Computed values

WC gives hafnium monosilicide in Cmmm (on the lattice of TiSi) (remark: without LO-TO splitting) a highest optical phonon frequency at Γ of 402 cm-1.